DFT results

1. ordered NbSe1.5S0.5, free-standing 2D crystal: SevenNet-0 (machine-learned potential) (remark: doubtful: the cell and its end members may not have kept one structure) alloy formation energy referenced to the corresponding NbS2 and NbSe2 sheets -3.617 meV atom⁻¹